Relaxed structures from a DFT study of SiH2Cl2 adsorbed on Si-terminated PtSi(011) (axes b < a < c) precovered with 3.8 CH3 per nm²

They can include metastable forms and reference structures, such as a clean host or a free molecule. Learned potentials proposed many of the starting structures, and made any amorphous part.

A slab (C6Cl2H20Pt48Si49), relaxed in rev-vdW-DF2 with the first 48 atoms held:
125
Lattice="13.2958 0 0 -5.9615 11.8844 0 0 0 25" pbc="T T F"
Si 6.135 1.099 6
Si 12.101 1.52 6
Si 1.321 4.07 6
Si 7.286 4.491 6
Si -3.494 7.041 6
Si 2.472 7.462 6
Si 4.988 10.012 6
Si -2.342 10.433 6
Pt 3.877 0.831 6.859
Pt 8.06 2.352 6.859
Pt -0.938 3.802 6.859
Pt 3.245 5.323 6.859
Pt 7.544 6.773 6.859
Pt -1.569 8.294 6.859
Pt 2.729 9.744 6.859
Pt 6.912 11.265 6.859
Pt 10.164 0.376 7.21
Pt 1.167 1.826 7.21
Pt 5.35 3.347 7.21
Pt 9.648 4.797 7.21
Pt 0.535 6.318 7.21
Pt 4.834 7.768 7.21
Pt -4.279 9.289 7.21
Pt 0.019 10.739 7.21
Si 7.906 0.108 8.069
Si 10.422 2.658 8.069
Si 3.091 3.079 8.069
Si 5.607 5.629 8.069
Si -1.723 6.051 8.069
Si 0.793 8.601 8.069
Si 6.758 9.022 8.069
Si -4.021 11.572 8.069
Si 4.608 0.151 9.099
Si 7.124 2.701 9.099
Si -0.206 3.122 9.099
Si 2.31 5.672 9.099
Si 8.275 6.093 9.099
Si -2.505 8.643 9.099
Si 3.461 9.065 9.099
Si 5.977 11.615 9.099
Pt 0.567 0.984 9.958
Pt 4.866 2.433 9.958
Pt 9.049 3.955 9.958
Pt 0.051 5.405 9.958
Pt 4.234 6.926 9.958
Pt 8.533 8.376 9.958
Pt -0.58 9.897 9.958
Pt 3.719 11.347 9.958
Pt 6.939 0.476 10.268
Pt 11.181 1.961 10.272
Pt 2.127 3.442 10.269
Pt 6.371 4.927 10.265
Pt -2.691 6.417 10.265
Pt 1.543 7.905 10.254
Pt 5.8 9.382 10.256
Pt -3.261 10.872 10.272
Si 2.851 1.297 11.079
Si 8.936 1.647 11.085
Si -1.964 4.273 11.085
Si 4.13 4.613 11.079
Si 6.523 7.236 11.113
Si -0.696 7.588 11.107
Si 1.678 10.214 11.089
Si 7.8 10.54 11.094
Si -0.452 1.2 12.299
Si 5.509 1.625 12.3
Si 8.036 4.181 12.305
Si 0.699 4.577 12.289
Si 3.234 7.124 12.283
Si 9.19 7.577 12.292
Si -1.585 10.112 12.293
Si 4.348 10.555 12.292
Pt 0.898 6.885 13.009
Pt 5.188 8.35 13.023
Pt 10.497 0.972 13.073
Pt 1.538 2.384 13.063
Pt 5.697 3.935 13.069
Pt 10.024 5.372 13.053
Pt 2.399 9.307 13.149
Pt -3.927 9.881 13.092
Pt 0.386 11.317 13.098
Pt 3.564 0.405 13.157
Pt 7.816 1.887 13.167
Pt -1.258 3.38 13.173
Pt 3.016 4.836 13.162
Pt 7.241 6.358 13.214
Pt -1.805 7.833 13.204
Pt 6.661 10.788 13.154
Si 1.287 0.152 14.134
Si 3.798 2.698 14.139
Si 9.762 3.132 14.137
Si -1.004 5.686 14.12
Si 4.965 6.096 14.13
Si 7.463 8.642 14.123
Si 0.132 9.051 14.139
Si 2.645 11.619 14.13
H -3.299 7.592 15.933
C 0.852 0.35 15.958
H -0.053 0.97 16.049
C 4.128 2.459 15.989
C 9.353 3.378 15.968
C -0.616 5.508 15.96
C 4.604 6.354 15.963
C 2.994 11.295 15.956
H 8.748 4.291 16.084
H 0.158 4.741 16.109
H 3.625 6.841 16.086
H 3.845 10.603 16.053
H 4.168 1.39 16.245
H 5.089 2.918 16.261
H 8.78 2.529 16.365
H -0.244 6.468 16.35
H 5.382 6.996 16.403
H 2.109 10.84 16.427
H -5.299 11.253 16.416
H 9.206 0.345 16.477
H 1.677 0.841 16.496
H -1.518 5.217 16.52
H 4.59 5.391 16.493
H 3.324 2.936 16.572
H 10.28 3.485 16.552
Cl -2.273 10.044 17.103
Si -3.26 8.244 17.264
Cl 8.1 8.571 17.906
H -2.573 7.44 18.304

A slab (C6Cl2H20Pt48Si49), relaxed in rev-vdW-DF2 with the first 48 atoms held:
125
Lattice="13.2958 0 0 -5.9615 11.8844 0 0 0 25" pbc="T T F"
Si 6.135 1.099 6
Si 12.101 1.52 6
Si 1.321 4.07 6
Si 7.286 4.491 6
Si -3.494 7.041 6
Si 2.472 7.462 6
Si 4.988 10.012 6
Si -2.342 10.433 6
Pt 3.877 0.831 6.859
Pt 8.06 2.352 6.859
Pt -0.938 3.802 6.859
Pt 3.245 5.323 6.859
Pt 7.544 6.773 6.859
Pt -1.569 8.294 6.859
Pt 2.729 9.744 6.859
Pt 6.912 11.265 6.859
Pt 10.164 0.376 7.21
Pt 1.167 1.826 7.21
Pt 5.35 3.347 7.21
Pt 9.648 4.797 7.21
Pt 0.535 6.318 7.21
Pt 4.834 7.768 7.21
Pt -4.279 9.289 7.21
Pt 0.019 10.739 7.21
Si 7.906 0.108 8.069
Si 10.422 2.658 8.069
Si 3.091 3.079 8.069
Si 5.607 5.629 8.069
Si -1.723 6.051 8.069
Si 0.793 8.601 8.069
Si 6.758 9.022 8.069
Si -4.021 11.572 8.069
Si 4.608 0.151 9.099
Si 7.124 2.701 9.099
Si -0.206 3.122 9.099
Si 2.31 5.672 9.099
Si 8.275 6.093 9.099
Si -2.505 8.643 9.099
Si 3.461 9.065 9.099
Si 5.977 11.615 9.099
Pt 0.567 0.984 9.958
Pt 4.866 2.433 9.958
Pt 9.049 3.955 9.958
Pt 0.051 5.405 9.958
Pt 4.234 6.926 9.958
Pt 8.533 8.376 9.958
Pt -0.58 9.897 9.958
Pt 3.719 11.347 9.958
Pt 6.939 0.476 10.268
Pt 11.181 1.961 10.272
Pt 2.127 3.442 10.27
Pt 6.371 4.927 10.265
Pt -2.691 6.417 10.265
Pt 1.543 7.905 10.254
Pt 5.8 9.382 10.256
Pt -3.261 10.872 10.272
Si 2.851 1.297 11.08
Si 8.936 1.647 11.085
Si -1.964 4.273 11.085
Si 4.13 4.613 11.079
Si 6.523 7.236 11.112
Si -0.696 7.588 11.107
Si 1.677 10.214 11.089
Si 7.801 10.54 11.093
Si -0.452 1.201 12.299
Si 5.508 1.625 12.3
Si 8.036 4.181 12.305
Si 0.699 4.577 12.29
Si 3.234 7.124 12.283
Si 9.19 7.577 12.292
Si -1.585 10.112 12.293
Si 4.347 10.555 12.292
Pt 0.897 6.885 13.009
Pt 5.188 8.349 13.023
Pt 10.497 0.972 13.073
Pt 1.538 2.385 13.064
Pt 5.696 3.935 13.068
Pt 10.024 5.372 13.053
Pt 2.399 9.306 13.149
Pt -3.927 9.881 13.093
Pt 0.386 11.317 13.099
Pt 3.564 0.405 13.158
Pt 7.816 1.887 13.167
Pt -1.258 3.38 13.173
Pt 3.016 4.836 13.163
Pt 7.241 6.358 13.213
Pt -1.805 7.833 13.204
Pt 6.66 10.787 13.152
Si 1.286 0.152 14.135
Si 3.796 2.697 14.139
Si 9.761 3.132 14.137
Si -1.004 5.686 14.12
Si 4.967 6.095 14.13
Si 7.462 8.642 14.122
Si 0.132 9.051 14.139
Si 2.645 11.619 14.13
H -3.331 7.556 15.937
C 0.837 0.352 15.955
H -0.091 0.938 16.035
C 4.136 2.455 15.987
C 9.352 3.379 15.967
C -0.615 5.509 15.96
C 4.615 6.349 15.966
C 2.994 11.294 15.956
H 8.74 4.287 16.081
H 0.163 4.746 16.108
H 3.619 6.795 16.101
H 3.847 10.605 16.052
H 5.182 2.71 16.209
H 3.961 1.412 16.286
H 8.786 2.526 16.367
H -0.249 6.471 16.351
H 5.373 7.023 16.394
H 2.111 10.837 16.427
H -5.279 11.253 16.423
H 9.204 0.345 16.478
H 1.638 0.881 16.493
H -1.515 5.212 16.52
H 4.651 5.387 16.498
H 3.474 3.111 16.574
H 10.279 3.494 16.551
Cl -2.301 10.009 17.102
Si -3.293 8.212 17.266
Cl 8.067 8.546 17.903
H -2.611 7.409 18.31

A slab (C6Cl2H20Pt48Si49), relaxed in rev-vdW-DF2 with the first 48 atoms held:
125
Lattice="13.2958 0 0 -5.9615 11.8844 0 0 0 25" pbc="T T F"
Si 6.135 1.099 6
Si 12.101 1.52 6
Si 1.321 4.07 6
Si 7.286 4.491 6
Si -3.494 7.041 6
Si 2.472 7.462 6
Si 4.988 10.012 6
Si -2.342 10.433 6
Pt 3.877 0.831 6.859
Pt 8.06 2.352 6.859
Pt -0.938 3.802 6.859
Pt 3.245 5.323 6.859
Pt 7.544 6.773 6.859
Pt -1.569 8.294 6.859
Pt 2.729 9.744 6.859
Pt 6.912 11.265 6.859
Pt 10.164 0.376 7.21
Pt 1.167 1.826 7.21
Pt 5.35 3.347 7.21
Pt 9.648 4.797 7.21
Pt 0.535 6.318 7.21
Pt 4.834 7.768 7.21
Pt -4.279 9.289 7.21
Pt 0.019 10.739 7.21
Si 7.906 0.108 8.069
Si 10.422 2.658 8.069
Si 3.091 3.079 8.069
Si 5.607 5.629 8.069
Si -1.723 6.051 8.069
Si 0.793 8.601 8.069
Si 6.758 9.022 8.069
Si -4.021 11.572 8.069
Si 4.608 0.151 9.099
Si 7.124 2.701 9.099
Si -0.206 3.122 9.099
Si 2.31 5.672 9.099
Si 8.275 6.093 9.099
Si -2.505 8.643 9.099
Si 3.461 9.065 9.099
Si 5.977 11.615 9.099
Pt 0.567 0.984 9.958
Pt 4.866 2.433 9.958
Pt 9.049 3.955 9.958
Pt 0.051 5.405 9.958
Pt 4.234 6.926 9.958
Pt 8.533 8.376 9.958
Pt -0.58 9.897 9.958
Pt 3.719 11.347 9.958
Pt 6.939 0.477 10.268
Pt 11.181 1.961 10.272
Pt 2.127 3.443 10.271
Pt 6.371 4.928 10.265
Pt -2.691 6.416 10.265
Pt 1.543 7.905 10.252
Pt 5.799 9.384 10.255
Pt -3.261 10.873 10.267
Si 2.85 1.298 11.079
Si 8.937 1.646 11.085
Si -1.964 4.272 11.088
Si 4.13 4.613 11.079
Si 6.524 7.238 11.111
Si -0.696 7.587 11.106
Si 1.678 10.214 11.087
Si 7.801 10.538 11.097
Si -0.451 1.2 12.302
Si 5.51 1.625 12.3
Si 8.037 4.179 12.304
Si 0.697 4.576 12.292
Si 3.234 7.122 12.282
Si 9.186 7.575 12.296
Si -1.585 10.111 12.291
Si 4.351 10.554 12.292
Pt 0.896 6.885 13.006
Pt 5.19 8.348 13.02
Pt 10.499 0.969 13.075
Pt 1.537 2.381 13.068
Pt 5.697 3.933 13.066
Pt 10.024 5.372 13.055
Pt 2.4 9.305 13.144
Pt -3.928 9.879 13.08
Pt 0.387 11.315 13.098
Pt 3.564 0.404 13.153
Pt 7.818 1.883 13.165
Pt -1.26 3.379 13.177
Pt 3.015 4.834 13.162
Pt 7.238 6.355 13.208
Pt -1.805 7.831 13.201
Pt 6.663 10.786 13.158
Si 1.292 0.145 14.134
Si 3.8 2.699 14.139
Si 9.761 3.132 14.141
Si -1.005 5.687 14.127
Si 4.963 6.096 14.127
Si 7.462 8.641 14.146
Si 0.132 9.049 14.137
Si 2.646 11.616 14.129
H 9.534 6.757 15.949
C 0.899 0.303 15.971
C 4.14 2.454 15.986
C 9.303 3.386 15.955
H 8.478 4.113 16.015
C -0.582 5.513 15.956
C 4.595 6.361 15.958
H 3.844 10.579 16.039
C 2.994 11.272 15.951
H -0.015 0.901 16.107
H 0.287 4.848 16.071
H 3.611 6.839 16.075
H 4.328 1.394 16.211
H 5.024 3.034 16.285
H 8.969 2.445 16.414
H -0.332 6.503 16.368
H 5.363 7.017 16.396
H 2.109 10.812 16.417
H -5.216 11.19 16.408
H 9.206 0.315 16.486
H 1.73 0.796 16.496
H 10.158 3.775 16.526
H -1.424 5.096 16.526
H 4.589 5.403 16.497
H 3.272 2.796 16.571
Cl -2.732 9.215 17.099
Si 9.37 7.539 17.197
H 7.978 7.968 17.476
Cl 9.989 6.356 18.777

A slab (C6Cl2H20Pt48Si49), relaxed in rev-vdW-DF2 with the first 48 atoms held:
125
Lattice="13.2958 0 0 -5.9615 11.8844 0 0 0 25" pbc="T T F"
Si 6.135 1.099 6
Si 12.101 1.52 6
Si 1.321 4.07 6
Si 7.286 4.491 6
Si -3.494 7.041 6
Si 2.472 7.462 6
Si 4.988 10.012 6
Si -2.342 10.433 6
Pt 3.877 0.831 6.859
Pt 8.06 2.352 6.859
Pt -0.938 3.802 6.859
Pt 3.245 5.323 6.859
Pt 7.544 6.773 6.859
Pt -1.569 8.294 6.859
Pt 2.729 9.744 6.859
Pt 6.912 11.265 6.859
Pt 10.164 0.376 7.21
Pt 1.167 1.826 7.21
Pt 5.35 3.347 7.21
Pt 9.648 4.797 7.21
Pt 0.535 6.318 7.21
Pt 4.834 7.768 7.21
Pt -4.279 9.289 7.21
Pt 0.019 10.739 7.21
Si 7.906 0.108 8.069
Si 10.422 2.658 8.069
Si 3.091 3.079 8.069
Si 5.607 5.629 8.069
Si -1.723 6.051 8.069
Si 0.793 8.601 8.069
Si 6.758 9.022 8.069
Si -4.021 11.572 8.069
Si 4.608 0.151 9.099
Si 7.124 2.701 9.099
Si -0.206 3.122 9.099
Si 2.31 5.672 9.099
Si 8.275 6.093 9.099
Si -2.505 8.643 9.099
Si 3.461 9.065 9.099
Si 5.977 11.615 9.099
Pt 0.567 0.984 9.958
Pt 4.866 2.433 9.958
Pt 9.049 3.955 9.958
Pt 0.051 5.405 9.958
Pt 4.234 6.926 9.958
Pt 8.533 8.376 9.958
Pt -0.58 9.897 9.958
Pt 3.719 11.347 9.958
Pt 6.94 0.477 10.268
Pt 11.181 1.96 10.271
Pt 2.127 3.443 10.27
Pt 6.371 4.926 10.263
Pt -2.691 6.417 10.271
Pt 1.542 7.906 10.252
Pt 5.799 9.383 10.255
Pt -3.26 10.872 10.266
Si 2.851 1.297 11.078
Si 8.937 1.647 11.085
Si -1.965 4.273 11.087
Si 4.131 4.613 11.077
Si 6.525 7.236 11.11
Si -0.697 7.587 11.115
Si 1.678 10.214 11.088
Si 7.801 10.541 11.093
Si -0.45 1.199 12.3
Si 5.514 1.625 12.3
Si 8.041 4.179 12.307
Si 0.699 4.576 12.288
Si 3.233 7.122 12.281
Si 9.193 7.574 12.295
Si -1.582 10.107 12.293
Si 4.348 10.552 12.292
Pt 0.896 6.886 13.005
Pt 5.189 8.348 13.018
Pt 10.499 0.966 13.072
Pt 1.541 2.381 13.065
Pt 5.7 3.934 13.065
Pt 10.024 5.371 13.072
Pt 2.4 9.305 13.146
Pt -3.925 9.882 13.073
Pt 0.388 11.314 13.097
Pt 3.568 0.404 13.153
Pt 7.822 1.883 13.168
Pt -1.257 3.376 13.17
Pt 3.017 4.834 13.16
Pt 7.241 6.356 13.208
Pt -1.805 7.83 13.217
Pt 6.662 10.788 13.155
Si 1.293 0.147 14.132
Si 3.802 2.699 14.137
Si 9.77 3.13 14.144
Si -0.998 5.68 14.13
Si 4.965 6.096 14.128
Si 7.46 8.647 14.124
Si 0.133 9.049 14.147
Si 2.644 11.613 14.131
C -0.523 5.461 15.942
C 0.905 0.305 15.969
C 4.14 2.462 15.985
C 9.375 3.328 15.978
H 0.404 4.871 15.998
C 4.594 6.357 15.957
C 2.97 11.274 15.957
H -0.02 0.883 16.108
H 8.319 3.61 16.107
H 3.595 6.804 16.074
H -3.472 8.119 16.136
H 3.922 10.735 16.075
H 4.294 1.399 16.222
H 5.045 3.016 16.275
H 10.001 4.11 16.431
H 8.219 6.226 16.394
H -0.349 6.447 16.399
H 5.339 7.037 16.397
H 2.157 10.656 16.367
H -5.188 11.192 16.414
H 8.983 0.33 16.524
H 1.727 0.822 16.486
H 9.558 2.383 16.51
H -1.307 4.941 16.509
H 4.617 5.399 16.499
H 3.287 2.84 16.57
Si 8.945 7.342 17.043
Cl 7.563 8.607 17.921
Cl -3.173 6.539 18.544

A slab (C6Cl2H20Pt48Si49), relaxed in rev-vdW-DF2 with the first 48 atoms held:
125
Lattice="13.2958 0 0 -5.9615 11.8844 0 0 0 25" pbc="T T F"
Si 6.135 1.099 6
Si 12.101 1.52 6
Si 1.321 4.07 6
Si 7.286 4.491 6
Si -3.494 7.041 6
Si 2.472 7.462 6
Si 4.988 10.012 6
Si -2.342 10.433 6
Pt 3.877 0.831 6.859
Pt 8.06 2.352 6.859
Pt -0.938 3.802 6.859
Pt 3.245 5.323 6.859
Pt 7.544 6.773 6.859
Pt -1.569 8.294 6.859
Pt 2.729 9.744 6.859
Pt 6.912 11.265 6.859
Pt 10.164 0.376 7.21
Pt 1.167 1.826 7.21
Pt 5.35 3.347 7.21
Pt 9.648 4.797 7.21
Pt 0.535 6.318 7.21
Pt 4.834 7.768 7.21
Pt -4.279 9.289 7.21
Pt 0.019 10.739 7.21
Si 7.906 0.108 8.069
Si 10.422 2.658 8.069
Si 3.091 3.079 8.069
Si 5.607 5.629 8.069
Si -1.723 6.051 8.069
Si 0.793 8.601 8.069
Si 6.758 9.022 8.069
Si -4.021 11.572 8.069
Si 4.608 0.151 9.099
Si 7.124 2.701 9.099
Si -0.206 3.122 9.099
Si 2.31 5.672 9.099
Si 8.275 6.093 9.099
Si -2.505 8.643 9.099
Si 3.461 9.065 9.099
Si 5.977 11.615 9.099
Pt 0.567 0.984 9.958
Pt 4.866 2.433 9.958
Pt 9.049 3.955 9.958
Pt 0.051 5.405 9.958
Pt 4.234 6.926 9.958
Pt 8.533 8.376 9.958
Pt -0.58 9.897 9.958
Pt 3.719 11.347 9.958
Pt 6.941 0.475 10.268
Pt 11.18 1.958 10.267
Pt 2.132 3.438 10.257
Pt 6.37 4.931 10.269
Pt -2.69 6.415 10.265
Pt 1.554 7.901 10.266
Pt 5.79 9.387 10.271
Pt -3.267 10.877 10.257
Si 2.84 1.295 11.12
Si 8.938 1.645 11.078
Si -1.968 4.271 11.074
Si 4.132 4.598 11.089
Si 6.514 7.243 11.086
Si -0.69 7.587 11.077
Si 1.706 10.212 11.083
Si 7.79 10.558 11.116
Si -0.455 1.195 12.279
Si 5.508 1.621 12.285
Si 8.029 4.163 12.302
Si 0.671 4.608 12.294
Si 3.225 7.14 12.294
Si 9.178 7.56 12.285
Si -1.58 10.111 12.303
Si 4.376 10.531 12.307
Pt 10.495 0.959 13.048
Pt 1.511 2.42 13.025
Pt -3.919 9.87 13.027
Pt 5.696 3.932 13.088
Pt 2.994 4.849 13.15
Pt 10.008 5.361 13.063
Pt 0.875 6.907 13.063
Pt 5.21 8.33 13.078
Pt 0.401 11.302 13.054
Pt 3.56 0.395 13.201
Pt 7.818 1.871 13.156
Pt -1.277 3.372 13.15
Pt 7.23 6.35 13.171
Pt -1.805 7.808 13.158
Pt 2.419 9.313 13.162
Pt 6.675 10.803 13.212
Si 3.781 2.697 14.12
Si 9.757 3.121 14.136
Si -1.024 5.664 14.131
Si 4.955 6.083 14.135
Si 7.477 8.654 14.128
Si 0.143 9.066 14.129
Si 2.657 11.611 14.136
Si 1.273 0.155 14.164
C 9.367 3.34 15.972
C -0.628 5.394 15.96
C 4.539 6.207 15.971
C 7.883 8.474 15.962
C -0.25 9.286 15.967
C 3.062 11.338 15.961
H 8.284 3.468 16.112
H 0.444 5.17 16.067
H 3.633 6.816 16.111
H 8.677 7.725 16.101
H -1.337 9.389 16.106
H 4.129 11.086 16.055
H 9.875 4.233 16.364
H -1.2 4.55 16.37
H 4.362 5.201 16.379
H 8.23 9.444 16.352
H 0.241 10.191 16.354
H 2.469 10.511 16.379
H 8.816 0.365 16.54
H 9.701 2.46 16.542
H -0.864 6.3 16.538
H 5.369 6.674 16.521
H 6.994 8.162 16.529
H 0.101 8.414 16.538
H -2.38 11.862 16.481
Cl 5.959 1.542 17.045
Si 4.072 0.883 17.546
Cl 2.785 2.485 17.698
H 4.158 0.242 18.881
